Computed values

Compound  System  Functional  Remark  Result
isolated neutral Be–F atom pair  lowest-energy electronic solution found, head-on encounter, energy as ECM  scalar-relativistic PBE0  not checked against measurements  distance of closest approach (at 1000 eV) 0.1894 Å; distance of closest approach (at 3000 eV) 0.0984 Å
isolated neutral Li–Ba atom pair  lowest-energy electronic solution found, head-on encounter, energy as ECM  scalar-relativistic ωB97M-V  not checked against measurements  distance of closest approach (at 1 eV) 2.466 Å; distance of closest approach (at 3 eV) 1.919 Å; distance of closest approach (at 10 eV) 1.473 Å; distance of closest approach (at 30 eV) 1.139 Å; distance of closest approach (at 100 eV) 0.799 Å; distance of closest approach (at 300 eV) 0.558 Å
isolated neutral Si–Sr atom pair  lowest-energy electronic solution found, head-on encounter, energy as ECM  scalar-relativistic ωB97M-V  not checked against measurements  distance of closest approach (at 1 eV) 2.204 Å; distance of closest approach (at 3 eV) 1.939 Å; distance of closest approach (at 10 eV) 1.619 Å; distance of closest approach (at 30 eV) 1.337 Å; distance of closest approach (at 100 eV) 1.037 Å; distance of closest approach (at 300 eV) 0.750 Å
isolated neutral N–Ge atom pair  lowest-energy electronic solution found, head-on encounter, energy as ECM  scalar-relativistic PBE0  not checked against measurements  distance of closest approach (at 1 eV) 1.317 Å; distance of closest approach (at 3 eV) 1.269 Å; distance of closest approach (at 10 eV) 1.162 Å; distance of closest approach (at 30 eV) 1.005 Å; distance of closest approach (at 100 eV) 0.780 Å; distance of closest approach (at 300 eV) 0.568 Å
isolated neutral Rh–W atom pair  lowest-energy electronic solution found, head-on encounter, energy as ECM  scalar-relativistic CCSD(T)  not checked against measurements; lacks spin-orbit coupling, which matters here  distance of closest approach (at 1 eV) 1.678 Å; distance of closest approach (at 3 eV) 1.637 Å; distance of closest approach (at 10 eV) 1.531 Å; distance of closest approach (at 30 eV) 1.374 Å; distance of closest approach (at 100 eV) 1.158 Å
isolated neutral Si–Cu atom pair  lowest-energy electronic solution found, head-on encounter, energy as ECM  scalar-relativistic Hartree-Fock  not checked against measurements  distance of closest approach (at 1 eV) 1.808 Å; distance of closest approach (at 3 eV) 1.641 Å; distance of closest approach (at 10 eV) 1.387 Å; distance of closest approach (at 30 eV) 1.132 Å; distance of closest approach (at 100 eV) 0.882 Å; distance of closest approach (at 300 eV) 0.681 Å
isolated neutral Nb–Lu atom pair  lowest-energy electronic solution found, head-on encounter, energy as ECM  scalar-relativistic r²SCAN  not checked against measurements  distance of closest approach (at 1 eV) 1.887 Å; distance of closest approach (at 3 eV) 1.786 Å; distance of closest approach (at 10 eV) 1.608 Å; distance of closest approach (at 30 eV) 1.406 Å; distance of closest approach (at 100 eV) 1.153 Å; distance of closest approach (at 300 eV) 0.929 Å
isolated neutral Be–Cd atom pair  lowest-energy electronic solution found, head-on encounter, energy as ECM  scalar-relativistic CCSD(T)  not checked against measurements; less sure, as one determinant describes the pair poorly  distance of closest approach (at 1 eV) 2.089 Å; distance of closest approach (at 100 eV) 0.792 Å
isolated neutral N–Mn atom pair  lowest-energy electronic solution found, head-on encounter, energy as ECM  scalar-relativistic CCSD(T)  not checked against measurements  distance of closest approach (at 1 eV) 1.287 Å; distance of closest approach (at 3 eV) 1.213 Å; distance of closest approach (at 10 eV) 1.076 Å; distance of closest approach (at 30 eV) 0.907 Å; distance of closest approach (at 100 eV) 0.710 Å; distance of closest approach (at 300 eV) 0.539 Å
isolated neutral B–Cu atom pair  lowest-energy electronic solution found, head-on encounter, energy as ECM  scalar-relativistic MP2  not checked against measurements  distance of closest approach (at 1000 eV) 0.322 Å; distance of closest approach (at 3000 eV) 0.1982 Å
isolated neutral Ga–Sn atom pair  lowest-energy electronic solution found, head-on encounter, energy as ECM  scalar-relativistic MP2  not checked against measurements  distance of closest approach (at 1 eV) 1.950 Å; distance of closest approach (at 3 eV) 1.827 Å; distance of closest approach (at 10 eV) 1.618 Å; distance of closest approach (at 30 eV) 1.378 Å; distance of closest approach (at 100 eV) 1.113 Å; distance of closest approach (at 300 eV) 0.886 Å
isolated neutral S–Cl atom pair  lowest-energy electronic solution found, head-on encounter, energy as ECM  scalar-relativistic CCSD(T)  not checked against measurements  distance of closest approach (at 1000 eV) 0.4341 Å; distance of closest approach (at 3000 eV) 0.2704 Å
isolated neutral Li–I atom pair  lowest-energy electronic solution found, head-on encounter, energy as ECM  scalar-relativistic MP2  not checked against measurements  distance of closest approach (at 1000 eV) 0.3396 Å; distance of closest approach (at 3000 eV) 0.2061 Å
isolated neutral Sr–Os atom pair  lowest-energy electronic solution found, head-on encounter, energy as ECM  scalar-relativistic ωB97M-V  not checked against measurements  distance of closest approach (at 300 eV) 0.943 Å; distance of closest approach (at 1000 eV) 0.703 Å; distance of closest approach (at 3000 eV) 0.517 Å
isolated neutral Be–Ge atom pair  lowest-energy electronic solution found, head-on encounter, energy as ECM  scalar-relativistic PBE0  not checked against measurements  distance of closest approach (at 1 eV) 1.620 Å; distance of closest approach (at 3 eV) 1.501 Å; distance of closest approach (at 10 eV) 1.262 Å; distance of closest approach (at 30 eV) 0.976 Å; distance of closest approach (at 100 eV) 0.699 Å; distance of closest approach (at 300 eV) 0.4986 Å
isolated neutral Zr–Cd atom pair  lowest-energy electronic solution found, head-on encounter, energy as ECM  scalar-relativistic r²SCAN  not checked against measurements; r2SCAN's free Zr atom has a configuration that isn't the lowest in CCSD(T)  distance of closest approach (at 1 eV) 2.269 Å; distance of closest approach (at 3 eV) 2.071 Å; distance of closest approach (at 10 eV) 1.781 Å; distance of closest approach (at 30 eV) 1.490 Å; distance of closest approach (at 100 eV) 1.179 Å
isolated neutral B–Lu atom pair  lowest-energy electronic solution found, head-on encounter, energy as ECM  scalar-relativistic PBE0  not checked against measurements  distance of closest approach (at 1 eV) 1.653 Å; distance of closest approach (at 3 eV) 1.516 Å; distance of closest approach (at 10 eV) 1.278 Å; distance of closest approach (at 30 eV) 1.051 Å; distance of closest approach (at 100 eV) 0.816 Å; distance of closest approach (at 300 eV) 0.606 Å
an isolated pair of neutral Pd and Tl atoms  lowest electronic state found, head-on collision, by centre-of-mass energy  scalar-relativistic MP2  not checked against measurements; lacks spin-orbit coupling, which matters here  distance of closest approach (at 1 eV) 1.995 Å; distance of closest approach (at 3 eV) 1.906 Å; distance of closest approach (at 10 eV) 1.739 Å; distance of closest approach (at 30 eV) 1.531 Å; distance of closest approach (at 100 eV) 1.264 Å; distance of closest approach (at 300 eV) 1.007 Å
P + P system (two neutral atoms in free space)  lowest-energy electronic solution found, head-on encounter, energy as ECM  scalar-relativistic ωB97M-V  not checked against measurements  distance of closest approach (at 1000 eV) 0.4169 Å; distance of closest approach (at 3000 eV) 0.2512 Å
an isolated pair of neutral F and Ne atoms  lowest electronic state found, head-on collision, by centre-of-mass energy  scalar-relativistic MP2  not checked against measurements  distance of closest approach (at 1000 eV) 0.2948 Å; distance of closest approach (at 3000 eV) 0.166 Å
isolated neutral Co–La atom pair  lowest-energy electronic solution found, head-on encounter, energy as ECM  scalar-relativistic Hartree-Fock  not checked against measurements  distance of closest approach (at 10 eV) 1.656 Å; distance of closest approach (at 30 eV) 1.339 Å; distance of closest approach (at 100 eV) 1.074 Å; distance of closest approach (at 300 eV) 0.859 Å; distance of closest approach (at 1000 eV) 0.630 Å; distance of closest approach (at 3000 eV) 0.4525 Å
an isolated pair of neutral Ti and Tc atoms  lowest electronic state found, head-on collision, by centre-of-mass energy  scalar-relativistic LDA  not checked against measurements  distance of closest approach (at 1000 eV) 0.582 Å; distance of closest approach (at 3000 eV) 0.401 Å
isolated neutral Br–Au atom pair  lowest-energy electronic solution found, head-on encounter, energy as ECM  scalar-relativistic LDA  not checked against measurements  distance of closest approach (at 1 eV) 1.799 Å; distance of closest approach (at 3 eV) 1.735 Å; distance of closest approach (at 10 eV) 1.600 Å; distance of closest approach (at 30 eV) 1.412 Å; distance of closest approach (at 100 eV) 1.166 Å; distance of closest approach (at 300 eV) 0.939 Å
isolated neutral V–Pb atom pair  lowest-energy electronic solution found, head-on encounter, energy as ECM  scalar-relativistic PBE0  not checked against measurements; lacks spin-orbit coupling, which matters here  distance of closest approach (at 1 eV) 2.083 Å; distance of closest approach (at 3 eV) 1.940 Å; distance of closest approach (at 10 eV) 1.714 Å; distance of closest approach (at 30 eV) 1.456 Å; distance of closest approach (at 100 eV) 1.160 Å